First-principles data

- HfTiIr$_{2}$Co$_{2}$Zn$_{2}$ in P$\bar{4}$m2, no. 115: N12 density of states within about 0.4 eV of the Fermi level 0.393 states/eV per atom
- Zr$_{2}$CoGe$_{2}$ (zirconium cobalt germanide) in C2/m, no. 12, hafnium-for-zirconium substitution (HfZr) (15-fold site), 8.33% Hf: DFT-r2SCAN (remark: doubtful: the cells may differ in a second way, such as a distortion that only some of them made, so their differences needn't come from the stated change) lattice constant a 9.899 Å, lattice constant c 9.634 Å, mean distance from the doped site to its 15 nearest neighbours 3.025 Å